c-silicon, O-Te pair (O(i)–Te(Si)), charge 0, atom: Te with 4 Si at 2.60 to 2.69 Å and 1 O at 3.05 Å, part of the defect by r2SCAN ΔSCF (remark: such values missed their lab check, which had only other elements; one k-point can split like atoms by about 0.3 eV; less sure, as charge may have moved towards the hole) => Te 3d core-level binding energy shift relative to substitutional Te on the Si site in charge state +2 -1.35 eV, final-state screening term in ΔEB(Te 3d) relative to Te_Si(q = +2) -0.14 eV